Simulation summary

| compound | space group | system | theory | remark | result |
|---|---|---|---|---|---|
| PdSiSe3(100) slab | C2/m | outermost layer Se, subsurface Se and Pd, from the bulk band edges | r²SCAN+rVV10 | - | electron affinity 4.62 eV |
| Ca3Ir(CN)3 | P63/m | (11-20) surface, ending in N (out of CN) over Ca (out of CaC), N, C (out of CaC), Ca, C (out of CN) and CaN, from the bulk band edges | r²SCAN | - | electron affinity 2.42 eV |
| Sc3Ni2Zn3 | P-62m | (10-10) surface, ending in ScZn over Zn | r²SCAN | - | work function 3.40 eV |
| Ga2TeSe2 | I41md | N atom occupying a Te lattice site (NTe), in the growth regime where the defect forms most readily | r²SCAN+rVV10 with HSE06 band edges | - | formation energy with Fermi level in mid gap 3.25 eV |
| orthorhombic lanthanum tantalate | - | Eu atom occupying a La lattice site (EuLa) | r²SCAN with HSE06 band edges | The perfect crystal gains by a distortion that a defect or a carrier set off in another calculation, so it is probably unstable at 0 K, and these numbers are for the undistorted form | emission width at 300 K (hole capture at charge -1) 0.51 eV |
| BaGaSnH | P3m1 | vacant Ba site (VBa) | r²SCAN with HSE06 band edges | - | transition level above valence band (0/-2) 0.13 eV; transition level below conduction band (0/-2) 0.69 eV |
| LaIrSiN(001) slab | P4/nmm | outermost layer N, subsurface La | r²SCAN | - | work function 2.24 eV |
| Mg3SeS2(010) slab | Immm | outermost layer Mg3SeS2, subsurface Mg3SeS2 | r²SCAN | - | empty surface states below conduction bottom 0.20 eV; tensile surface stress averaged over directions 1.6 N/m |
| full-Heusler Fe2VGa(100) slab | - | outermost layer half a layer of Fe, subsurface VGa | r²SCAN | - | work function 3.98 eV |
| ThSiSe | I4/mmm | (001) surface, ending in Se over Th | r²SCAN | - | tensile surface stress averaged over directions 2.3 N/m |
| HfZrO4 | Pc | Al on Hf's site next to Ti on Hf's site, an ordered alloy | HSE | Al_Hf–Ti_Hf can rearrange into a lower defect | transition level above valence band (0/-1) 1.06 eV; transition level below conduction band (0/-1) 4.52 eV; transition level above valence band (-1/-2) 3.92 eV; transition level below conduction band (-1/-2) 1.66 eV; transition level above valence band (-2/-3) 5.21 eV; transition level below conduction band (-2/-3) 0.37 eV |
| BaS3 | P-421m | F on S's site, site 4e at 0.18 0.68 0.48 | r²SCAN+rVV10 with HSE06 band edges | - | emission width at 300 K (electron capture at charge 0) 0.39 eV |
| MgGa2SnN4(001) slab | I-42m | outermost layer half a layer of Ga, subsurface 2 N | r²SCAN | - | outer atoms move out from slab middle (Ga) -0.53 Å |
| ordered zinc blende SiGe | - | S diffusing interstitially, net charge 0 | RPA+ on HSE06's orbitals | The program warned of excitonic_instability at the lowest form or on the highest hop, so an electronic state may not be the lowest; At the highest saddle the closed shell isn't the lowest electronic state; HSE06's gap at that k-point is only 0.28 eV in one structure, and the RPA is unsure at small gaps; The program warned of excitonic_instability | migration barrier (in all three dimensions) 1.74 eV |
| 8H-silicon carbide | P63mc | Co atom occupying a Si lattice site (CoSi), Wyckoff site 2b, x = 1/3, y = 2/3, z = 0.12 | HSE | further charges may be stable | emission width at 300 K (hole capture at charge -1) 0.38 eV |
| zinc blende boron nitride | F-43m | Mn diffusing interstitially, net charge 0, unpaired electrons: 1 | HSE | If the spin changes on the way, to 3 unpaired electrons, the barrier in r2SCAN could be as low as 1.60 eV; If the spin changes on the way, to 3 unpaired electrons, the barrier in HSE06 could be as low as 1.38 eV | migration barrier (in all three dimensions) 1.82 eV |